DFT results

La2SiO4 (No. 7)
functional: r²SCAN
net magnetization: 0.00 Bohr magnetons per atom

Cu2Hf2O5 (No. 1)
functional: r²SCAN
net magnetization: 0.00 Bohr magnetons per atom